Calculated properties

Compound & Case & Functional & Remark & Result \\
\hline
wurtzite GaN doped with 8.33% In on the cation sites & (0001) layer biaxially strained by -1%, one Ga44In4N48 quasirandom cell, no configurational averaging & r2SCAN+rVV10 & - & density ρ 6.348 g cm⁻³; effective polar phonon frequency normal to the c axis 560 cm⁻¹; effective polar phonon frequency parallel to c 533 cm⁻¹ \\
polar orthorhombic (Pca21) Hf0.5Zr0.5O2 with Ce on 9.38% of the cation sites & stress-free, one quasi-random Zr15Hf14Ce3O64 cell & r2SCAN+rVV10 & - & density ρ 8.046 g cm⁻³; effective frequency of the polar phonons 295 cm⁻¹ \\
solid Ga(thf)Cl3 & molecular crystal, space group P21/m, Z = 2 in the primitive cell & rev-vdW-DF2 & - & density ρ 1.894 g cm⁻³; lattice constant along the unique axis 10.575 angstrom; lowest optical phonon frequency ω_opt(Γ) 20 cm⁻¹ \\
Al-doped, O-deficient tetragonal Hf0.5Zr0.5O2 (P42/nmc) with Al on 6.25% of cation sites and compensating vacancies on 1.56% of O sites & in-plane cell vectors of the polar phase's (111) plane scaled by +3% biaxial strain, own orientation of lowest energy, one special quasi-random Hf15Zr15Al2O63 cell & r2SCAN+rVV10 & the tetragonal cell is distorted, and is tetragonal only on average & density ρ 7.828 g cm⁻³; effective frequency of the polar phonons 229 cm⁻¹ \\
wurtzite AlN doped with 33.3% Lu on the cation sites & (0001) layer biaxially strained by +3%, one Al32Lu16N48 quasirandom cell, no configurational averaging & r2SCAN+rVV10 & - & density ρ 6.037 g cm⁻³; effective polar phonon frequency normal to the c axis 542 cm⁻¹; effective polar phonon frequency parallel to c 436 cm⁻¹ \\
wurtzite AlN with Nd on 8.33% of the cation sites & stress-free, one quasi-random Al44Nd4N48 cell & r2SCAN+rVV10 & - & density ρ 3.819 g cm⁻³; effective polar phonon frequency normal to the c axis 616 cm⁻¹; effective polar phonon frequency parallel to c 556 cm⁻¹ \\
amorphous-phase Mo65C35 & generated by melt quenching & DFT (PBEsol) & some light atoms bonded to each other; a learned potential made the glass & density (ρ) 9.07 g cm⁻³ \\
polar orthorhombic (Pca21) HfO2 with Sc on 12.5% of the cation sites and compensating vacancies on 3.12% of the O sites & (001) layer biaxially strained by -2%, one Hf28Sc4O62 quasirandom cell, no configurational averaging & r2SCAN+rVV10 & - & density ρ 9.946 g cm⁻³; effective frequency of the polar phonons 321 cm⁻¹ \\
Sc,F-codoped monoclinic ZrO2 (P21/c) with Sc on 6.25% of cation sites and F on 3.12% of anion sites & fully relaxed, single Zr30Sc2O62F2 SQS & r2SCAN+rVV10 & - & density ρ 5.710 g cm⁻³; effective frequency of the polar phonons 350 cm⁻¹ \\
tetragonal (P42/nmc) ZrO2 with Si on 6.25% of the cation sites, with the dopants filling adjacent cation planes in turn, normal to the polar phase's b axis & stress-free, Zr30Si2O64 cell & r2SCAN+rVV10 & - & density ρ 5.981 g cm⁻³; effective frequency of the polar phonons 249 cm⁻¹ \\
Nb,N-codoped monoclinic HfO2 (P21/c) with Nb on 3.12% of cation sites and N on 1.56% of anion sites & fully relaxed, single Hf31NbO63N SQS & r2SCAN+rVV10 & - & density ρ 10.085 g cm⁻³; effective frequency of the polar phonons 347 cm⁻¹ \\
monoclinic P21/c ZrO2 with 6.25% cation-site K doping and 4.69% of O sites vacant for charge compensation & fully relaxed, single Zr30K2O61 SQS & r2SCAN+rVV10 & - & density ρ 5.564 g cm⁻³; effective frequency of the polar phonons 341 cm⁻¹ \\
polar orthorhombic (Pca21) Hf0.5Zr0.5O2 with Ga on 12.5% of the cation sites and compensating vacancies on 3.12% of the O sites & (001) film at 0% biaxial strain, one quasi-random Hf14Zr14Ga4O62 cell & r2SCAN+rVV10 & - & density ρ 7.861 g cm⁻³; effective frequency of the polar phonons 292 cm⁻¹ \\
Ga-doped, O-deficient tetragonal ZrO2 (P42/nmc) with Ga on 6.25% of cation sites and compensating vacancies on 1.56% of O sites & fully relaxed, single Zr30Ga2O63 SQS & r2SCAN+rVV10 & - & density ρ 6.044 g cm⁻³; effective frequency of the polar phonons 225 cm⁻¹ \\
polar orthorhombic (Pca21) ZrO2 with La on 3.12% of the cation sites, Y on 3.12% of the cation sites and compensating vacancies on 1.56% of the O sites & stress-free, one quasi-random Zr30LaYO63 cell & r2SCAN+rVV10 & - & density ρ 6.005 g cm⁻³; effective frequency of the polar phonons 297 cm⁻¹ \\
polar orthorhombic (Pca21) HfO2 with La on 6.25% of the cation sites and compensating vacancies on 1.56% of the O sites & (111) layer biaxially strained by -2%, one Hf30La2O63 quasirandom cell, no configurational averaging & r2SCAN+rVV10 & - & density ρ 10.420 g cm⁻³; effective frequency of the polar phonons 305 cm⁻¹ \\